* FeCu2Zn (P4/mmm, tetragonal): MACE-MPA-0 (machine-learned potential) formation energy from the elements 0.04 eV per atom
* Ti2Ta2Ru2Co3Ni3 (Cm, monoclinic): DFT-PBEsol formation energy from the elements -0.26 eV per atom
* SO2 (sulfurous anhydride) (Aea2, orthorhombic): RPA@r²SCAN formation energy from the elements -1.11 eV per atom
* La2Au4AgSn3 (P-4m2, tetragonal): DFT-PBEsol formation energy from the elements -0.60 eV per atom
* Hf2FePtSb2 (I-42d, tetragonal): r²SCAN+rVV10 formation energy from the elements -0.75 eV per atom
* NbWAgCu (Pmm2): MS-B86bl (remark: doubtful: it includes the strain energy of another functional's geometry) formation energy from the elements 0.40 eV per atom
* SnTiPt2Se8 (P2/m, monoclinic): DFT-PBEsol (remark: doubtful: it includes the strain energy of another functional's geometry) formation energy from the elements -0.49 eV per atom
* Pb5Se6 (C2/m, monoclinic): MACE-MPA-0 (machine-learned potential) formation energy from the elements -0.42 eV per atom
* Mg2CrN3 (C2/c): DFT-r2SCAN formation energy from the elements -0.83 eV per atom
* InAlPSb (P21/m, monoclinic): SG4 (remark: doubtful: it includes the strain energy of another functional's geometry) formation energy from the elements -0.09 eV per atom
* CoCuAl5 (R3m, rhombohedral): RPA@PBEsol (remark: doubtful: it includes the strain energy of another functional's geometry) formation energy from the elements -0.11 eV per atom
* HfTiV2Ge2 (Cmmm, orthorhombic): optPBE-vdW (remark: doubtful: it includes the strain energy of another functional's geometry) formation energy from the elements -0.55 eV per atom
* NaZnAsO4 (sodium zinc arsenate) (I-4, tetragonal): DFT-PBEsol formation energy from the elements -1.56 eV per atom
* FeMnS3 (P21/m, monoclinic): DFT (LDA) (remark: doubtful: it includes the strain energy of another functional's geometry) formation energy from the elements -0.67 eV per atom
* Pd3Pt2Ni3 (R3m, rhombohedral), magnetic ordering: ferromagnetic: rMS-RPBEl (remark: doubtful: it includes the strain energy of another functional's geometry) formation energy from the elements -0.06 eV per atom
* Ca2RuAgO6 (R3, rhombohedral): MACE-MPA-0 (machine-learned potential) formation energy from the elements -1.72 eV per atom